First-principles data

| crystal | space group | system | functional | result |
|---|---|---|---|---|
| 1T-vanadium(IV) selenide | P3̄m1, no. 164 | (0001) plane strained biaxially by +1.6%, remaining dimensions unchanged | DFT (LDA) | density of states within about 0.2 eV of the Fermi energy 0.781 states/eV per atom; Fermi-surface average of vF 2.539 10⁵ m/s; electron spin polarization in an energy window around EF 2.08 %; maximum local spin moment 0.483 μB; E_strain 4.939 meV per atom; mean in-plane normal stress in the tension-positive convention 2.756 GPa |
| Ag2AlF5 | Immm | - | optPBE-vdW | heat of formation -2.46 eV atom⁻¹ |
| BaSr₂Ga | P4/mmm, no. 123 | - | BLYP | calculated band gap 0.00 eV |
| Cs₂AgAuTe₂ | P6̄m2, no. 187 | - | DFT-r2SCAN | lowest zone-centre optic mode frequency (negative when imaginary) 31.17 cm^-1 |